Computed values

Ge(100) covered by NbB | r2SCAN with HSE06 band edges (remark: this method failed its lab check) | φ<sub>Bn</sub>: 0.63 eV | φ<sub>Bp</sub>: 0.03 eV
diamond(110) covered by VB | r2SCAN with HSE06 band edges (remark: this method failed its lab check) | φ<sub>Bn</sub>: 4.31 eV | φ<sub>Bp</sub>: 0.98 eV
Si(111) covered by Sc<sub>3</sub>Si<sub>5</sub>, with Be segregation | r2SCAN with HSE06 band edges (remark: this method failed its lab check) | φ<sub>Bn</sub>: 0.26 eV | φ<sub>Bp</sub>: 0.86 eV
amorphous Si0.9Ge0.1O2 on 4H-SiC | r2SCAN with hybrid band edges (remark: a learned potential made the glass; this method failed a lab check: barrier for electrons) | conduction band discontinuity (barrier for electrons): 2.617 eV
NiGe on GaAs(001) | r2SCAN with HSE06 band edges (remark: this method failed a lab check: a barrier's change between two contacts on one III–V crystal; this method failed a lab check: a barrier's change between two nitrides or other such compounds on Si or Ge) | φ<sub>Bn</sub>: 0.67 eV | φ<sub>Bp</sub>: 0.56 eV
trigonal Ta<sub>2</sub>C(0001)/monoclinic GaTe(20-1) interface | r2SCAN+rVV10 with HSE06 band edges (remark: this method failed a lab check: a barrier's change between two metals on one substrate) | φ<sub>Bn</sub>: 1.10 eV | φ<sub>Bp</sub>: 0.55 eV
amorphous B0.8Mg0.2O1.2N0.13 on GaN | r2SCAN with hybrid band edges (remark: a learned potential made the glass; this method failed a lab check: barrier for electrons) | conduction band discontinuity (barrier for electrons): 3.883 eV
MoSi2 on InAs(110) | r2SCAN with HSE06 band edges (remark: this method failed a lab check: a barrier's change between two contacts on one III–V crystal; this method failed a lab check: a barrier's change between two nitrides or other such compounds on Si or Ge) | φ<sub>Bn</sub>: -0.57 eV | φ<sub>Bp</sub>: 0.82 eV
4H-SiC(000-1) covered by Ga | r2SCAN with HSE06 band edges (remark: this method failed its lab check) | φ<sub>Bn</sub>: 2.28 eV | φ<sub>Bp</sub>: 0.86 eV
AlN(000-1) covered by PdSb | r2SCAN with HSE06 band edges (remark: this method failed its lab check) | φ<sub>Bn</sub>: 3.29 eV | φ<sub>Bp</sub>: 2.32 eV
GdSi2 on ZnS(110) | r2SCAN with HSE06 band edges (remark: this method failed its lab check; 4f levels left out) | φ<sub>Bn</sub>: 1.22 eV | φ<sub>Bp</sub>: 2.14 eV
AlAs(110) covered by YSb | r2SCAN with HSE06 band edges (remark: this method failed a lab check: a barrier's change between two contacts on one III–V crystal; this method failed a lab check: a barrier's change between two nitrides or other such compounds on Si or Ge) | φ<sub>Bn</sub>: 0.84 eV | φ<sub>Bp</sub>: 1.15 eV
AlAs(110) covered by ZrIr<sub>2</sub> | r2SCAN with HSE06 band edges (remark: this method failed its lab check) | φ<sub>Bn</sub>: 0.51 eV | φ<sub>Bp</sub>: 1.48 eV
rhombohedral PtCoO<sub>2</sub>(0001)/orthorhombic Sc<sub>2</sub>S<sub>3</sub>(001) interface | r2SCAN+rVV10 with HSE06 band edges (remark: this method failed a lab check: a barrier's change between two metals on one substrate) | φ<sub>Bn</sub>: 0.30 eV | φ<sub>Bp</sub>: 1.63 eV
monoclinic Pt<sub>5</sub>Se<sub>4</sub>(001)/tetragonal CsAgO(101) interface | r2SCAN+rVV10 with HSE06 band edges (remark: this method failed a lab check: a barrier's change between two metals on one substrate) | φ<sub>Bn</sub>: 1.79 eV | φ<sub>Bp</sub>: 0.94 eV
orthorhombic Co<sub>2</sub>Si(001)/cubic BaO(100) interface | r2SCAN+rVV10 with HSE06 band edges (remark: this method failed a lab check: a barrier's change between two metals on one substrate) | φ<sub>Bn</sub>: 1.65 eV | φ<sub>Bp</sub>: 1.58 eV